{"formula": "alpha-quartz silicon(IV) oxide", "case": "C_Si–V_O, net spin 0 μB at charge +2 and 1 μB at charge +1, in a metastable form at charge +2", "xc": "HISS", "remark": "one charge is never the lowest (negative U); one vibration describes it poorly; such values missed their lab check", "dimensionless Huang–Rhys coupling constant S for the defect relaxing in charge state +2 from its charge +1 geometry": 61, "effective vibrational quantum ħΩ at charge +2 along the generalized coordinate Q between charge states +2 and +1 [meV]": 36, "dimensionless Huang–Rhys coupling constant S for the defect relaxing in charge state +1 from its charge +2 geometry": 57, "effective vibrational quantum ħΩ at charge +1 along the generalized coordinate Q between charge states +2 and +1 [meV]": 51, "emission bandwidth at 0 K for hole capture by a center of charge +1 [eV]": 0.78}
{"formula": "monoclinic hafnium(IV) oxide", "case": "H_i–O_i, net spin 1 μB at charge -2 and 0 μB at charge -3, in a metastable form at charge -3", "xc": "DD-r2SCAN", "remark": "one charge is never the lowest (negative U); the pair isn't bound at some charges; one vibration describes it poorly; from an extrapolated curve; such values missed their lab check", "dimensionless Huang–Rhys coupling constant S for the defect relaxing in charge state -3 from its charge -2 geometry": 100}